First-principles data

Formula; System; Functional; Remark; Ionization energy [eV]
InTe; nanosheet, two layers, parallel, Te over a hollow; PBE+D3(BJ); doubtful; 4.99